Calculated properties

formula; case; method; remark; E_seg relative to a substitutional site in bulk NiSi₂ (negative if bound) [eV]
Cl_Si substitutional defect at the coincidence interface formed by the Si-terminated (111) surfaces of NiSi₂ and zinc-blende SiC; substituting on the most compressed Si site, one solute atom per 1.13 nm², matched at 9:13 surface cells, rotated by 13.9°, SiC strained by 2.9% and 2.9%; DFT (r2SCAN); "not checked against measurements; an idealized interface, with no sites tried inside the SiC"; 1.10
Co replacing Si at the Σ5 (310) symmetric tilt boundary about [001] in fluorite-structured NiSi₂; Si substitutional site, 1.0 Å off the boundary plane, 1 solute/0.92 nm²; DFT (r2SCAN); not checked against measurements; 0.40
P_Si at the coincidence-site-lattice interface between Si-terminated NiSi₂(111) and Ti-terminated TiN(111); solute on the most open Si site, one per 0.88 nm², 7:12 cell match, 10.9° rotation, TiN strain -2.8% and -2.8%; DFT (r2SCAN); "not checked against measurements; an idealized interface, with no sites tried inside the TiN"; -0.92
NiSi₂(111)/α-quartz SiO₂(0001) coincidence interface with Si and O terminations respectively, S on a Si site; substituting for Si 2.0 Å from the interface plane, one solute atom per 0.88 nm², matched at 7:4 surface cells, rotated by 19.1°, SiO₂ strained by 2.4% and 2.4%; DFT (r2SCAN); "not checked against measurements; an idealized interface, with no sites tried inside the SiO2; the partner has distorted"; -1.58
substitutional Al on the Ni site at the coincidence-site interface of Si-terminated NiSi₂(111) and Ta-terminated WC-structured TaN(0001); substituting on the most compressed Ni site, one solute atom per 0.88 nm², matched at 7:12 surface cells, rotated by 10.9°, TaN strained by -1% and -1%; DFT (r2SCAN); "not checked against measurements; an idealized interface, with no sites tried inside the TaN; the solute relaxes over 1 Å off that site"; -0.26